Calculated properties

[r2SCAN] low-density amorphous structure of InGaZnO₄ at 5.24 grams per cubic centimetre, O atom (bonded to 2 In and 1 Zn; 3.95 Å from the defect) at interstitial H (charge +1; as a hydroxyl; nearest metals Zn at 2.4 Å, Zn at 2.5 Å, In at 2.7 Å, Ga at 3.5 Å and In at 3.6 Å) (remark: such values missed their lab check; a learned potential made the glass): ¹⁷O C_Q = 3.77 MHz, electric field gradient asymmetry parameter = 0.42